At the DFT (PBE) level, BaSrNbO4 (I4mm, #107) shows a volume per atom of 15.7 Å3/atom.
According to SevenNet-l3i5 (machine-learned potential), CdMgV4O8 (F-43m, #216) has a volume per atom of 11.8 Å3/atom.